Relaxed structures from a DFT study of Mg at the coincidence interface of Rh(111) with N-terminated TiN(111)

They can include metastable forms and reference structures, such as a clean host or a free molecule. Learned potentials proposed many of the starting structures, and made any amorphous part.

A slab (MgN52Rh95Ti39), relaxed in r2SCAN with the first 42 atoms held:
187
Lattice="10.7495 0 0 -5.3747 9.3093 0 0 0 32.72" pbc="T T F"
Ti 4.55 0.288 12.48
Ti 7.422 0.958 12.477
Ti -0.469 1.658 12.48
Ti 2.421 2.4 12.529
Ti 5.373 3.112 12.477
Ti 8.263 3.81 12.477
Ti 0.378 4.551 12.488
Ti 3.299 5.223 12.488
Ti 6.228 5.936 12.48
Ti -1.627 6.724 12.529
Ti 1.257 7.416 12.488
Ti 4.141 8.067 12.529
Ti -3.73 8.833 12.622
N 0.759 2.892 13.415
N 3.698 3.566 13.418
N -1.256 5.034 13.418
N 1.645 5.73 13.367
N 4.545 6.382 13.415
N -0.37 7.916 13.415
N 2.493 8.59 13.418
N 2.907 0.768 13.537
N 5.789 1.435 13.547
N 8.667 2.158 13.547
N 6.601 4.289 13.547
N -3.284 7.118 13.537
N 5.31 9.304 13.537
Rh 4.339 1.011 15.246
Rh 9.76 1.114 15.246
Rh 6.96 5.757 15.246
Rh 1.761 1.071 15.317
Rh 6.95 1.084 15.296
Rh 8.39 3.339 15.296
Rh 0.394 3.373 15.324
Rh 3.078 3.438 15.32
Rh 5.717 3.459 15.296
Rh -1.057 5.635 15.32
Rh 1.645 5.73 15.347
Rh 4.311 5.826 15.324
Rh -2.448 7.959 15.317
Rh 0.228 7.992 15.324
Rh 2.913 8.118 15.32
Rh 5.621 8.16 15.317
N 10.744 -0.001 6.518
N 2.882 0.715 6.518
N 5.776 1.433 6.506
N 8.675 2.148 6.506
N 0.817 2.861 6.507
N 3.711 3.579 6.507
N 6.607 4.301 6.506
N -1.251 5.017 6.507
N 1.645 5.73 6.5
N 4.543 6.448 6.507
N -3.317 7.166 6.517
N -0.426 7.881 6.507
N 2.475 8.595 6.507
Ti 9.091 0.48 7.276
Ti 1.231 1.195 7.286
Ti 4.124 1.907 7.276
Ti 7.02 2.627 7.264
Ti -0.836 3.346 7.268
Ti 2.056 4.058 7.265
Ti 4.949 4.774 7.268
Ti -2.906 5.494 7.276
Ti -0.009 6.209 7.265
Ti 2.886 6.923 7.265
Ti 5.779 7.639 7.285
Ti -2.076 8.356 7.285
Ti 0.82 9.07 7.268
N 4.533 0.24 8.817
N 7.434 0.955 8.805
N -0.419 1.667 8.817
N 2.467 2.384 8.817
N 5.364 3.104 8.805
N 8.26 3.822 8.805
N 0.406 4.534 8.805
N 3.3 5.255 8.805
N 6.195 5.974 8.817
N -1.664 6.691 8.816
N 1.228 7.401 8.805
N 4.132 8.115 8.816
N -3.73 8.833 8.833
Ti 5.792 1.431 9.93
Ti 8.668 2.162 9.93
Ti 0.806 2.869 9.93
Ti 3.71 3.556 9.933
Ti 6.597 4.288 9.93
Ti -1.271 5.028 9.933
Ti 1.644 5.73 9.909
Ti 4.542 6.435 9.93
Ti -0.414 7.887 9.93
Ti 2.494 8.606 9.934
Ti 10.748 0 9.969
Ti 2.88 0.712 9.969
Ti -3.319 7.17 9.968
N -0.842 3.338 11.145
N 2.057 4.056 11.125
N 4.96 4.772 11.145
N -0.011 6.211 11.125
N 2.889 6.924 11.124
N 0.817 9.08 11.146
N 9.083 0.484 11.16
N 1.233 1.186 11.186
N 4.132 1.912 11.16
N 7.019 2.627 11.16
N -2.906 5.486 11.16
N 5.786 7.645 11.185
N -2.085 8.358 11.185
Rh 0.305 0.335 17.486
Rh 3.018 0.279 17.485
Rh 5.674 0.286 17.486
Rh 8.349 0.322 17.488
Rh -1.029 2.632 17.486
Rh 1.681 2.633 17.505
Rh 4.359 2.628 17.486
Rh 7.02 2.626 17.51
Rh -2.398 4.929 17.487
Rh 0.309 4.946 17.508
Rh 2.991 4.962 17.508
Rh 5.665 4.963 17.488
Rh -1.057 7.247 17.505
Rh -3.761 7.266 17.497
Rh 1.636 7.28 17.506
Rh 4.311 7.31 17.504
Rh 0.301 1.848 19.677
Rh 2.99 1.849 19.686
Rh 5.675 1.849 19.677
Rh 8.363 1.85 19.677
Rh -1.044 4.176 19.682
Rh 1.645 4.174 19.703
Rh 4.331 4.173 19.681
Rh 7.018 4.176 19.676
Rh -2.389 6.504 19.695
Rh 0.3 6.506 19.693
Rh 2.988 6.507 19.692
Rh 5.675 6.506 19.686
Rh -3.731 8.836 19.689
Rh -1.047 8.834 19.676
Rh 1.644 8.835 19.682
Rh 4.332 8.836 19.685
Rh 1.645 1.072 21.878
Rh 4.333 1.073 21.887
Rh 7.021 1.075 21.89
Rh 9.709 1.081 21.887
Rh 0.302 3.407 21.896
Rh 2.986 3.402 21.899
Rh 5.673 3.399 21.89
Rh 8.364 3.403 21.89
Rh -1.048 5.731 21.878
Rh 1.644 5.725 21.9
Rh 4.333 5.727 21.874
Rh 7.016 5.725 21.887
Rh -2.384 8.057 21.89
Rh 0.305 8.053 21.887
Rh 2.988 8.055 21.889
Rh 5.672 8.057 21.89
Rh 0.308 0.301 24.054
Rh 2.98 0.299 24.055
Rh 5.674 0.297 24.063
Rh 8.367 0.297 24.064
Rh -1.034 2.634 24.072
Rh 1.643 2.644 24.106
Rh 4.32 2.628 24.073
Rh 7.018 2.628 24.065
Rh 0.317 4.944 24.112
Rh 2.969 4.94 24.111
Rh -2.386 4.961 24.055
Rh 5.666 4.958 24.054
Rh -3.734 7.281 24.071
Rh -1.046 7.274 24.054
Rh 1.645 7.269 24.077
Rh 4.334 7.271 24.054
Rh 0.266 1.817 26.216
Rh 3.025 1.814 26.217
Rh 5.678 1.85 26.223
Rh 8.364 1.851 26.222
Rh -1.089 4.164 26.218
Rh 4.382 4.163 26.217
Rh 7.021 4.179 26.225
Rh -2.374 6.498 26.215
Rh 5.667 6.497 26.215
Rh 0.291 6.553 26.217
Rh 3.004 6.554 26.218
Rh -3.729 8.845 26.215
Rh -1.045 8.83 26.223
Rh 1.645 8.833 26.223
Rh 4.337 8.832 26.223
Mg 1.647 4.178 26.603
